NbTa$_4$Ti$_2$ (space group P$\bar{1}$), neutral Ta-on-Nb antisite defect ($\mathrm{Ta_{Nb}}$), 35 atoms/cell; BEEF-vdW; density of states within about 0.4 eV of the Fermi energy 1.433 states/eV per atom
Y3Au2Ag3 (space group P31m), neutral C interstitial, 24-atom cell; GGA-PBEsol; density of states within about 0.4 eV of the Fermi energy 0.550 states/eV per atom
Ag$_2$Cu$_2$Pd$_5$Sn$_3$ (space group Imm2); r²SCAN; density of states within about 0.4 eV of the Fermi energy 0.362 states/eV per atom
CoZnO2 (space group Pc), F substituting for O (next to 3 Co and 1 Zn), 1 in 16; GGA-PBEsol; density of states within about 0.4 eV of the Fermi energy 0.479 states/eV per atom; net magnetic moment of the simulation cell (spin only) 0.047 μB; highest spin moment of any atom 2.153 μB
AuCu3 (space group Pmmm), Li substituting for Au, 1 in 8; r²SCAN+SOC; density of states within about 0.4 eV of the Fermi energy 0.282 states/eV per atom
Ag$_8$In$_5$Ni (space group Pm); r²SCAN+rVV10; density of states within about 0.4 eV of the Fermi energy 0.328 states/eV per atom
Au$_3$In$_2$Pd (space group C2/m), Ag on the Au site ($\mathrm{Ag_{Au}}$) (next to 8 Au, 3 In and 1 Pd), on 1 of 18 sublattice sites; HSE; density of states within about 0.4 eV of the Fermi energy 0.255 states/eV per atom
Ba$_2$Ca$_7$ (space group P$\bar{3}$1m); WC; density of states within about 0.4 eV of the Fermi energy 1.239 states/eV per atom
ordered BaMg$_{0.75}$Zn$_{0.25}$ (space group P4/mmm), neutral Zn-on-Mg antisite defect ($\mathrm{Zn_{Mg}}$) (next to 8 Ba and 6 Mg), 32 atoms/cell; BEEF-vdW; density of states within about 0.4 eV of the Fermi energy 0.970 states/eV per atom
Al$_8$HfSc$_3$ (space group P3m1); HSE; density of states within about 0.4 eV of the Fermi energy 0.389 states/eV per atom
Al$_3$Nb$_{12}$Sn (space group Pmmm); optB86b-vdW; density of states within about 0.4 eV of the Fermi energy 1.194 states/eV per atom
IrPtCo6Ni2 (space group Pm); HSE; density of states within about 0.4 eV of the Fermi energy 0.273 states/eV per atom; spin polarization near E$_F$ -14.79 %; highest spin moment of any atom 2.208 μB
ordered MoAs$_{0.5}$P$_{0.5}$ (space group Pmc2$_1$); GGA-PBEsol; density of states within about 0.4 eV of the Fermi energy 0.612 states/eV per atom; modulus of rigidity (Hill average) 105.1 GPa; polycrystalline Young's modulus (Hill) 268.9 GPa; ω$_{max}$(Γ) of the simulation cell 386.2 cm-1; ΔE$_{mix}$ vs. Pnma MoAs and Pnma MoP 22.52 meV atom⁻¹; polycrystalline Poisson's ratio ν (Hill average) 0.279
A15 GeMo$_3$ (space group Pm$\bar{3}$n), W on the Mo site ($\mathrm{W_{Mo}}$), 4.17% W-doped; r²SCAN; density of states within about 0.4 eV of the Fermi energy 0.481 states/eV per atom
La5YSb6 (space group C2/m); HSE; density of states within about 0.4 eV of the Fermi energy 0.094 states/eV per atom
Au$_2$BaSbSn (space group I$\bar{4}$m2), neutral Sn vacancy ($\mathrm{V_{Sn}}$), 25 atoms/cell; r²SCAN+SOC; density of states within about 0.4 eV of the Fermi energy 0.372 states/eV per atom
Ba$_2$Ga$_4$Pd$_3$Sn (space group C222), Zn on the Ga site ($\mathrm{Zn_{Ga}}$) (site 1 of 3), on 1 of 12 sublattice sites; r²SCAN (remark: doubtful: a reported test of magnetic order or of stability may not show what is said of it); density of states within about 0.4 eV of the Fermi energy 0.484 states/eV per atom
La$_4$O (space group R$\bar{3}$m), N on the O site ($\mathrm{N_{O}}$), on 1 of 7 sublattice sites; HSE; density of states within about 0.4 eV of the Fermi energy 0.855 states/eV per atom
Hf$_2$Se$_8$TaZr (space group Pm); r²SCAN+D3(BJ); density of states within about 0.4 eV of the Fermi energy 0.286 states/eV per atom
AlCa$_2$Ni$_3$Si$_4$ (space group P$\bar{4}$m2), neutral Ni vacancy ($\mathrm{V_{Ni}}$) (5-fold site), 30 atoms/cell; OFR2; density of states within about 0.4 eV of the Fermi energy 0.407 states/eV per atom
TiTa2Nb3C3 (space group R3); HSE; density of states within about 0.4 eV of the Fermi energy 0.392 states/eV per atom
GeTaTi (space group I4/mmm), neutral Ta vacancy ($\mathrm{V_{Ta}}$), 30 atoms/cell; HISS; density of states within about 0.4 eV of the Fermi energy 0.435 states/eV per atom
CSi$_{11}$ (space group P3m1); BEEF-vdW; density of states within about 0.4 eV of the Fermi energy 0.063 states/eV per atom
Zr4PtGa3 (space group Pmm2), Pd substituting for Pt, 1 in 4; r²SCAN+SOC; density of states within about 0.4 eV of the Fermi energy 0.648 states/eV per atom